Within r²SCAN, YAu₂ZnAl₂ (P3̄m1, trigonal) is found to have a σ_abs/V for a small spherical nanoparticle in water at λ = 400–700 nm of 17 μm²/μm³ and a σ_abs/V for a small spherical nanoparticle in water at λ = 700–1350 nm of 4.7 μm²/μm³.

Within r²SCAN, Zr₃Ru₄In (R3̄m, rhombohedral) is found to have a σ_abs/V for a small spherical nanoparticle in water at λ = 400–700 nm of 8.4 μm²/μm³ and a σ_abs/V for a small spherical nanoparticle in water at λ = 700–1350 nm of 4.2 μm²/μm³.

ZrFe (Pm-3m) was studied in r²SCAN, where its σ_abs/V for a small spherical nanoparticle in water at λ = 400–700 nm equals 11 μm²/μm³ and its σ_abs/V for a small spherical nanoparticle in water at λ = 700–1350 nm equals 4.0 μm²/μm³.

Within r²SCAN, ScHfN (P3m1) is found to have a σ_abs/V for a small spherical nanoparticle in water at λ = 400–700 nm of 20 μm²/μm³ and a σ_abs/V for a small spherical nanoparticle in water at λ = 700–1350 nm of 8.2 μm²/μm³.

Within r²SCAN, SrCu₂GaAl₂ (Cmcm, orthorhombic) is found to have a σ_abs/V for a small spherical nanoparticle in water at λ = 400–700 nm of 11 μm²/μm³ and a σ_abs/V for a small spherical nanoparticle in water at λ = 700–1350 nm of 3.5 μm²/μm³.

Within r²SCAN, CaSc₄Al₅ (P4/mmm, tetragonal) is found to have a σ_abs/V for a small spherical nanoparticle in water at λ = 400–700 nm of 14 μm²/μm³ and a σ_abs/V for a small spherical nanoparticle in water at λ = 700–1350 nm of 3.5 μm²/μm³.

Mg₅IrAg (P4/mmm, tetragonal) was studied in r²SCAN, where its σ_abs/V for a small spherical nanoparticle in water at λ = 400–700 nm equals 20 μm²/μm³ and its σ_abs/V for a small spherical nanoparticle in water at λ = 700–1350 nm equals 3.9 μm²/μm³.

V6GaSn (Pm-3) was studied in r²SCAN, where its σ_abs/V for a small spherical nanoparticle in water at λ = 400–700 nm equals 11 μm²/μm³ and its σ_abs/V for a small spherical nanoparticle in water at λ = 700–1350 nm equals 4.1 μm²/μm³.